DFT results

Q: What does PBEsol give for YAgBi2 [P4/nmm]?
A: The logarithmic average phonon frequency ω_log is 8.7 meV and the λ⟨ω²⟩ is 39 meV².

Q: What does PBEsol give for YScCo₄Si₂B₂ [No. 123]?
A: The logarithmic average phonon frequency ω_log is 29.4 meV and the λ⟨ω²⟩ is 381 meV².

Task: estimate the PBEsol result for Ti6CO2 [P-31m].
Answer: logarithmic average phonon frequency ω_log 24.9 meV, clean-limit London penetration depth 94 nm, superconducting coherence length in the clean limit 14 nm, superconducting gap variation over the Fermi surface 19 % and λ⟨ω²⟩ 816 meV²

Q: What does PBEsol give for LiCaAl₂Si₂ [No. 194]?
A: The logarithmic average phonon frequency ω_log is 17.9 meV, the clean-limit London penetration depth is 87 nm, the superconducting coherence length in the clean limit is 2763 nm and the λ⟨ω²⟩ is 212 meV².

Task: estimate the PBEsol result for K₂Be₃As₃ [No. 189].
Answer: logarithmic average phonon frequency ω_log 16.9 meV, clean-limit London penetration depth 90 nm, superconducting coherence length in the clean limit 98 nm, superconducting gap variation over the Fermi surface 117 % and λ⟨ω²⟩ 650 meV²

Task: estimate the PBEsol result for CaGa₂ [No. 194].
Answer: logarithmic average phonon frequency ω_log 16.0 meV and λ⟨ω²⟩ 44 meV²

Task: estimate the PBEsol result for LuIn2 [P6/mmm].
Answer: logarithmic average phonon frequency ω_log 7.9 meV, clean-limit London penetration depth 48 nm, superconducting coherence length in the clean limit 2087 nm and λ⟨ω²⟩ 44 meV²

Q: What does PBEsol give for Lu₂NiPd [No. 123]?
A: The logarithmic average phonon frequency ω_log is 10.4 meV and the λ⟨ω²⟩ is 41 meV².